DFT results

| formula | symmetry | method | remark | energy of mixing from Sb4Se3Te3 and Bi4Se3Te3 in the C2/m structure [meV/atom] |
|---|---|---|---|---|
| BiSb3Se3Te3 | No. 8 | DFT-PBEsol | doubtful: it includes the strain energy of another functional's geometry | -0.059 |